Simulation summary

We ran HSE06 on a (110) film of Pt3Pd2 (about 8 Å thick ({100} on the underlying cubic axes), with Au for the outermost Pd) and found that its density of states within about 0.2 eV of the Fermi energy is 0.868 states/eV per atom. We ran HISS+SOC on a (11-20)-oriented film of magnesium carbodiimide (t ≈ 8 Å, outermost Mg atoms replaced with Ba) and found that its calculated direct band gap is 3.254 eV. When a (010)-oriented film of scandium orthoaluminate (around 8 Å in thickness, indices relative to the ordered structure's axes, outermost Sc exchanged for Ga) is calculated with SOGGA, the calculated direct band gap is 3.102 eV. When scandium replacing calcium (next to 4 Ca and 12 Pt) in Ca3Pt8In (space group Cm, No. 8) (1 out of 9) is calculated with HSE06, the substitution energy E_sub is 0.0 eV. We ran PBEsol on FeCo8 (space group C2/m) and found that its mean atomic volume is 11 Å³ per atom. When a neutral yttrium vacancy in SrYCuS3 (space group P21/m, No. 11) (periodic cell with 36 atoms) is calculated with r²SCAN+D3(BJ)-ATM, the calculated widest band gap in the vicinity of the Fermi level is 1.514 eV and the calculated electronic gap between occupied and empty levels is 0.000 eV. We ran PBEsol on Li4CuCl5 (space group R3m, No. 160) and found that its static k value is 5. When the CaTl3(111) surface (space group Pm-3m, No. 221) (16.5 Å slab) is calculated with r2SCAN, the mean NN distance is 3.347 Å, the film thickness measured between the outermost atomic centers is 14.07 Å and the minimum interatomic distance is 3.312 Å. When FrNa2AsS4 (space group I-42m, No. 121) is calculated with PBEsol, the electron effective mass m* is 0.85 m_e. When NiSiSe (space group Pca21, No. 29) is calculated with HISS, the electron effective mass m* is 0.59 m_e. When betaII-lithium manganese orthosilicate is calculated with AM05+U, the max. atomic spin moment m_s is 4.627 Bohr magnetons. When La3Fe2B2N3 (space group I4/mmm) is calculated with PBEsol+DMFT, the calculated energy band gap is 0.0 eV. When NbPd8 (space group I4/mmm, No. 139) is calculated with SevenNet-l3i5 (machine-learned potential), the K_0 is 187 GPa. We ran HSE06 on Hf2CrB6 (space group P-31m) and found that its density of states within about 0.4 eV of the Fermi energy is 0.142 states/eV per atom, its spin polarization ratio near the Fermi energy is 41.74 % and its max. atomic spin moment m_s is 2.779 Bohr magnetons. When arsenic replacing sulfur (next to 2 Mo and 1 W) in a sheet of WMoS2Se2 (1 out of 12) is calculated with HSE06, the substitution energy E_sub is 2.3 eV. When the Au3Ag2Sn3(11-20) surface (space group P63/mcm, No. 193) (8.2 Å slab) is calculated with HSE06 (remark: doubtful: the cells may differ in a second way, such as a distortion that only some of them made, so their differences needn't come from the stated change), the density of states within about 0.2 eV of the Fermi energy is 0.278 states/eV per atom. We ran HSE06 on Co4As3PS4 (space group Cm, No. 8) and found that its calculated energy band gap is 0.9 eV. When TiTaGe (space group I4/mmm) is calculated with vdW-DF3-opt1, the density of states within about 0.4 eV of the Fermi energy is 0.641 states/eV per atom. We ran HSE06 on Pd substituting for Ag in AgNCO (space group P21/m) (1 in 8) (remark: doubtful) and found that its calculated widest band gap in the vicinity of the Fermi level is 2.097 eV. We ran SOGGA on tungsten replacing tantalum in Bi3TaO7 (space group C2221, No. 20) (1 out of 4) and found that its net spin magnetic moment per cell is 0.999 Bohr magnetons. When Zr4Ti4Cu3Ag (space group I4mm, No. 107) is calculated with PET-OMat-S (machine-learned potential) (remark: doubtful: the cell and its end members may not have kept one structure), the alloy formation enthalpy from the P4/nmm parent compounds ZrTiAg and ZrTiCu is 8.778 meV atom⁻¹. When Br substituting for Se (site 3 of 5) in NbW3Se5Te3 (space group P3m1) (1 in 15) is calculated with HSE06, the density of states within about 0.4 eV of the Fermi energy is 0.327 states/eV per atom. We ran r2SCAN on Ta2Ir2Au (space group P4/mbm) and found that its formation energy per atom is -0.5 eV atom⁻¹. We ran TM on In2Al5GaTeSe3S4 (space group Cm, No. 8) (remark: doubtful: it includes the strain energy of another functional's geometry) and found that its formation energy per atom is -0.6 eV atom⁻¹.